DFT results

Task: estimate the SevenNet-0 (machine-learned potential) result for a neutral N vacancy (site 2 of 3) in Ca2LaTaN4 (space group Pmn21) (32-atom cell, from the pure elements) (remark: doubtful: it relaxed to a cell whose proportions differ from the given one's by over 8%).
Answer: formation energy 3.58 eV

Q: What does HSE06 hybrid DFT give for a neutral Ga vacancy (5-fold site) in tetragonal Ca$_2$Cu$_4$ZnGa$_3$ (space group P$\bar{4}$m2) (30-atom cell, from the pure elements) (remark: doubtful: it includes the strain energy of another functional's geometry)?
A: The formation energy is 1.18 eV.

Q: What does DFT (PBEsol) give for a neutral N vacancy (next to 1 Al and 3 Ga) in Ga2AlN2P (space group P63mc) (36-atom cell, from the pure elements)?
A: The formation energy is 3.52 eV.

Q: What does r2SCAN meta-GGA give for a neutral Ca vacancy (site 2 of 2) in Ca2MnSnSe4 (space group P2/m) (32-atom cell, from the pure elements)?
A: The formation energy is 4.66 eV.

Q: What does DFT (PBEsol) give for the neutral Bi self-interstitial in rhombohedral Ca$_2$BiSb (space group R3m) (32-atom cell, from the pure elements)?
A: The formation energy is 0.45 eV.

Q: What does MACE-MPA-0 (machine-learned potential) give for a neutral Pt vacancy in tetragonal Pt$_2$NiGa (space group P4/mmm) (32-atom cell, from the pure elements)?
A: The formation energy is 1.43 eV.

Q: What does r2SCAN meta-GGA give for the neutral Y self-interstitial in trigonal Mg$_3$Y$_3$PdCuAl (space group P3) (27-atom cell, from the pure elements)?
A: The formation energy is 2.68 eV.

Task: estimate the r2SCAN meta-GGA result for neutral Yb on the Ir site in cubic Laves phase YbIr$_2$ (24-atom cell, Ir-rich).
Answer: formation energy 3.07 eV